According to PBEsol, W substituting for In (site 3 of 3) in In3GaO6 (R3) (1 in 12) has an a of 5.398 Å, a c lattice constant of 14.18 Å and a volumetric strain based on volume per atom of 0.832 %.